## Br3 Mo1 (P6_3/mcm)
rev-vdW-DF2 results
remark: not checked against measurements; has imaginary modes; open d shells are described poorly without a U
formation energy (from solid Mo and Br₂ gas): -0.77 eV per atom